{"formula": "inverse perovskite Ti3InN", "xc": "DFT (r2SCAN)", "bulk modulus K [GPa]": 154}
{"formula": "rhombohedral Ti2CN", "sg": "No. 166", "case": "gap: HSE06, wavelength: 220, period: 114, width: 34, height: 171", "xc": "r2SCAN, with independent particles", "index of refraction of the film at 220 nm": 2.48, "imaginary refractive index k of the film at 220 nm": 2.17}
{"formula": "tetragonal ordered Mg0.875Zn0.125O", "sg": "No. 123", "case": "temperature: 300", "xc": "DFT (r2SCAN)", "largest principal value of the r2SCAN BTE lattice thermal conductivity tensor at 300 K [W/(m·K)]": 27.04, "lattice contribution to the thermal conductivity at 300 K (directional average, single isotope per element, r2SCAN + BTE) [W/(m·K)]": 25.70, "four-phonon scattering rate of heat-carrying phonons normalized to their total rate at 300 K (Boltzmann equation, r2SCAN functional) [%]": 6.4, "phonon mean-free-path at a normalised accumulated thermal conductivity of 0.5 at 300 K (Peierls–Boltzmann equation, r²SCAN) [nm]": 64.6, "lattice contribution to the thermal conductivity along a at 300 K (Boltzmann transport, r2SCAN functional) [W/(m·K)]": 27.04, "lattice thermal cond. κ_latt ∥ b (T = 300 K, r2SCAN, Boltzmann eq.) [W/(m·K)]": 27.04}
{"formula": "cubic Lu3Au3Bi4", "sg": "No. 220", "xc": "hybrid DFT (HSE06)", "theoretical electronic band gap [eV]": 0.6}
{"formula": "rhombohedral Ca2AsSe", "sg": "No. 166", "xc": "DFT (r2SCAN)", "mass density [g cm⁻³]": 3.67, "cohesive energy per atom [eV atom⁻¹]": 4.02, "DOS(E_F) [per eV per atom]": 0.385}
{"formula": "HfZrO4", "sg": "Pmma", "xc": "DFT (r2SCAN)", "magnetization M [Bohr magnetons per atom]": 0.0}
{"formula": "LiTiCoSi", "sg": "F-43m", "case": "temperature: 900, bands: hse06, carriers: holes, doping: 19", "xc": "strained cells' levels (r2SCAN, without spin-orbit coupling)", "hole deformation potential [eV]": 1.6}
{"formula": "Ge8Se7S", "sg": "P-1", "xc": "r2SCAN's bands fitted to HSE06's (with spin-orbit coupling)", "band gap used in the calculation (HSE06 with spin-orbit coupling) [eV]": 1.39}
{"formula": "andalusite-type Al2GeO5", "xc": "G0W0 from r2SCAN (with r2SCAN's spin-orbit coupling added)", "theoretical spin-orbit-corrected G0W0 minimum direct gap [eV]": 7.18, "theoretical minimum direct gap minus fundamental gap from G0W0 with spin-orbit coupling [eV]": 0.00}
{"formula": "rhombohedral TmBiO3", "sg": "No. 148", "case": "carriers: electrons", "xc": "a thermal average over PBEsol's bands (fitted to HSE06's)", "electron conductivity effective mass (HSE06) [m_e]": 0.716}
{"formula": "Pb25Mg7Se8S24", "sg": "R3m", "xc": "r2SCAN+rVV10", "E_form [eV atom⁻¹]": -0.8}
{"formula": "orthorhombic CaCuO2", "sg": "No. 63", "xc": "r2SCAN+U", "highest magnetic moment on any atom [μ_B]": 0.59, "magnetization [T]": 0.00, "energy gain of the FM state over the most stable alternative spin configuration [meV per magnetic atom]": -152, "experimental value": "CaCuO2 (P4/mmm): ordered moment = 0.51 μB (for Cu)"}
{"formula": "orthorhombic ZnAlON", "sg": "No. 29", "xc": "r2SCANh", "clamped-ion dielectric permittivity ε(∞)": 3.93, "min ω_opt(Γ) [1/cm]": 129, "highest Γ-point phonon frequency including LO–TO splitting [1/cm]": 861}
{"formula": "rhombohedral Al2C", "sg": "No. 166", "xc": "r2SCAN+D4", "bulk modulus K [GPa]": 132}
{"formula": "tetragonal LaSeS(100)", "sg": "No. 100", "xc": "DFT (r2SCAN)", "surface energy σ [J m⁻²]": 0.7}
{"formula": "rhombohedral ReBr3", "sg": "No. 166", "xc": "DFT (r2SCAN)", "theoretical electronic band gap [eV]": 1.1}